DFT results

ZrAgAl2 (P4/mmm) was studied in DFT (PBEsol), where its lowest optical phonon at the zone centre (negative if imaginary) equals 109.2 cm⁻¹, its resistivity from phonons at 300 K (in the basal plane) equals 15.40 μΩ cm, its resistivity from phonons at 300 K (along c) equals 9.885 μΩ cm, its electron-phonon coupling constant λ equals 0.225 and its electrons' mean free path at 300 K equals 12.89 nm.
BiCsF6Zn (P312) (-1.5% biaxial strain in the (10-10) plane, other dimensions held) was studied in r2SCAN meta-GGA, where its energy relative to the unstrained cell equals 1.710 meV/atom and its mean in-plane stress, positive in tension equals -0.903 GPa.
Ag2HgS3SeSn (Cm) was studied in DFT-LDA, where its energy of formation equals -0.3 eV/atom.
Within HSE06 hybrid DFT, F6FrOs (R-3m) (+2% biaxial strain in the (10-10) plane) (remark: without LO-TO splitting) is found to have a top optical phonon of 691 cm-1.
Within DFT (PBEsol), Al2Ga2PSb3 (Cmm2) is found to have a bulk modulus of 59 GPa.
Experimentally, Ga0.75Al0.25As (alloy, F-43m) has a band gap of 1.81 eV (film, 300 K, direct, reflectivity). ordered Ga0.75Al0.25As (R3m) was studied in HSE06 hybrid DFT, where its calculated smallest direct gap equals 1.588 eV.
At3Br5Hg4 (Cm) was studied in rVV10, where its shear modulus (Hill average) equals 5.65 GPa, its Young's modulus (Hill average) equals 14.90 GPa, its highest zone-centre vibration of the computed cell equals 197.4 cm⁻¹, its energy of mixing from HgAt2 and HgBr2 in the Cmc21 structure equals 7.073 meV/atom and its Poisson's ratio (Hill average) equals 0.320.
Within PET-OMat-S (machine-learned potential), Ag3Cs3Sb2 (R-3m) is found to have a volume of 39 Å³/atom.
SrMgPtGe2 (I-4m2) (+0.75% biaxial strain in the (001) plane) was studied in HSE12, where its lowest optical phonon at the zone centre (negative if imaginary) equals 72.78 cm⁻¹.
Within r2SCAN meta-GGA, HfLa2O7Zr (Cm) (at 5 GPa) is found to have a static permittivity of 27.
Cu3InO6Y2 (C2/m) (at 8 GPa) was studied in r2SCAN meta-GGA, where its lattice constant a equals 5.849 Å, its lattice constant b equals 10.13 Å, its lattice constant c equals 5.997 Å, its density equals 5.732 g/cm³, its mean distance to the nearest neighbour equals 1.895 Å and its shortest distance from O to its first shell of neighbours equals 1.790 Å.
Within DFT (PBEsol), Cl2Mg3Te2 (I2_13) is found to have a Poisson's ratio (Hill average) of 0.330, a longitudinal speed of sound in a polycrystal of 3.706 km/s, a transverse speed of sound in a polycrystal of 1.867 km/s and an elastic Debye temperature of 214.2 K.